First-principles data

## Sr3Al3Si2SbO14 in P321, #150, +1.5% (0001) biaxial strain, out-of-plane dimension fixed
RS-DDH results
computed minimum direct energy gap: 7.333 eV

## Ba2CdSe2F2 in P-4m2, #115, +2.4% shear deformation between [100] and [001]
r2SCAN results
computed minimum direct energy gap: 2.385 eV

## C6H5NO2 in P-1, #2, at 0.5 GPa
HSE06+D3 results
computed minimum direct energy gap: 4.456 eV

## Pb2CdS2Se in Imm2, #44, +2.25% shear deformation between [001] and [100]
GW (G0W0@HSE06) results
computed minimum direct energy gap: 1.804 eV

## MgHgS2 in Cm, +1% biaxial strain in the (001) plane
HSE06 results
computed minimum direct energy gap: 2.058 eV
E_strained − E_unstrained: 1.055 meV/atom
mean in-plane stress (negative in compression): 0.698 GPa

## Zn2SnO4 (zinc orthostannate) in C2/m, #12
PBEsol results
computed minimum direct energy gap: 1.202 eV

## Pb6CdSnSe8 in P2/m, #10
HSE06 results
computed minimum direct energy gap: 0.502 eV

## anatase titania in I4_1/amd, #141
B3LYP results
computed minimum direct energy gap: 4.335 eV
measured: smallest direct gap = 3.5 eV (anatase)

## LaFCl2 in R3m, #160, under uniaxial strain of +0.5% in the [1-100] direction
r²SCAN+D3(BJ) results
remark: doubtful: two programs disagree under rev-vdW-DF2
computed minimum direct energy gap: 4.825 eV

## ST12 germanium
optB88-vdW results
computed minimum direct energy gap: 0.445 eV

## C3F3BrN2S3 in P2_1/m, #11, in the C3H3BrN2S3 lattice
LDA results
computed minimum direct energy gap: 1.534 eV

## Pb5TaSb3O15 in P3m1, #156
TPSSh results
computed minimum direct energy gap: 2.461 eV

## CsSbN2 in Fd-3m, at 1 GPa
HSE06 results
computed minimum direct energy gap: 1.540 eV

## La3TaS7 in Cmcm, #63, +3% (001) biaxial strain
M06-2X results
computed minimum direct energy gap: 4.382 eV

## YLuH2O2S2 in Pm, #6, +1.2% (001) biaxial strain
HSE06 results
computed minimum direct energy gap: 4.268 eV
directionally averaged hole effective mass (harmonic mean): 0.988 m_e
median energy of optical excitations: 8.100 eV

## Ba4HgPb2 in R-3m, #166, in the Sr4HgPb2 lattice
TASK results
computed minimum direct energy gap: 0.866 eV